Simulation summary

| formula | case | functional | remark | initial-state Zn 1s core-level binding energy shift relative to the Zn average in the defect-free film [eV] | initial-state Zn 1s core-level shift (CLS) from the same atom's binding energy in the pristine structure [eV] |
|---|---|---|---|---|---|
| a-InGaZnO₄ cooled at a rate of 270 × 10¹² K/s | Zn atom (neighbours O at 1.99, 2.00 and 2.17 Å; H at 1.73 Å; nearest metal Zn at 2.72 Å; 1.73 Å from the defect) at an O vacancy holding one H (charge -1; as H on metal; the missing O was bonded to 2 In and 2 Zn; nearest metals Zn at 1.8 Å, In at 2.1 Å, Zn at 2.1 Å, In at 2.4 Å and Ga at 3.3 Å) | r2SCAN | not checked against measurements; a learned potential made the glass; it may ionize in a larger cell; metals trap two of the electrons, and in HSE06 such forms are almost never as stable as charge +1; without the cell's charged background, about 0.2 eV higher per unit of positive charge; with the core hole its sign may differ | 0.88 | 0.88 |